Simulation summary

Within GAM, TiSi3NbC5 [P3m1] (uniaxial strain ∥ [0001]: -0.5%) is found to have a theoretical band gap of 0.0 eV.
Within PBEsol, Ba2VO4 (barium vanadium oxide) [I4/mmm] is found to have a net magnetic moment of 0.1 μB per atom.
Within rMS-RPBEl, Pt3SSe3Te2 [Cm] (+2% biaxial strain in the (001) plane) is found to have a density of states within about 0.2 eV of the Fermi level of 0.304 states/eV per atom.
intermetallic Cu3HgZn [C2/c] was studied in BEEF-vdW, where its density of states within about 0.2 eV of the Fermi level equals 0.263 states/eV per atom.
Mn2CoZn [F-43m] was studied in r²SCAN (remark: not the ground state), where its largest spin moment on one atom equals 3.663 μB.
intermetallic PtPd2Au [P4/mmm] (under biaxial strain of +3% in the (001) plane, other dimensions fixed) was studied in r²SCAN, where its mean distance to the nearest neighbour equals 2.821 Å, its shortest distance from Pd to its first shell of neighbours equals 2.797 Å and its longest distance from Pd to its first shell of neighbours equals 2.894 Å.
Within HISS, Al3PBi2 [P4/mmm] is found to have a density of states within about 0.2 eV of the Fermi level of 0.348 states/eV per atom.
Within PBEsol, In6NSb2PAs2 [Cm] (+1.2% biaxial strain in the (001) plane) is found to have a theoretical band gap of 0.0 eV.
Sr2ZrPbO6 [I4/m] was studied in r²SCAN, where its mean electron effective mass equals 0.40 electron masses.
Within r²SCAN, diplatinum silicide (Pt2Si) [I4/mmm] (uniaxial strain ∥ [110]: -2%) is found to have a mean transverse strain of 0.564 %.
dhcp cobalt metal (treated as non-magnetic) was studied in rMS-RPBEl (remark: doubtful: it includes the strain energy of another functional's geometry), where its energy relative to the ferromagnetic start equals 311.3 meV per Co atom.
Within LDA, Co2GaGe (cobalt gallium germanide) [Fm-3m] (fixed Co2AlGe cell) is found to have a density of states within about 0.2 eV of the Fermi level of 0.569 states/eV per atom, a mean Fermi velocity of 3.516 10⁵ m/s, a spin polarisation near the Fermi level of 3.58 % and a largest spin moment on one atom of 0.545 μB.